Q: What does HSE06 give for Cu_i-Lu_Hf in monoclinic HfO2 (charge -1, spin 1/2, about C1 symmetry, nucleus: Hf with 7 O at 2.07 to 2.28 Å and 1 Cu at 2.69 Å, 2.69 Å from the atom with the most spin) (remark: hardly checked against measurements for such a metal; this charge is never the stable one; the orbital term is left out, and may be large; the isotropic part lacks core polarization)?
A: The principal component of A(¹⁷⁷Hf) with the smallest absolute value is 4.14 MHz, the intermediate-magnitude principal value of the ¹⁷⁷Hf hyperfine tensor is -5.17 MHz and the ¹⁷⁷Hf principal hyperfine coupling constant (largest in magnitude) is -7.65 MHz.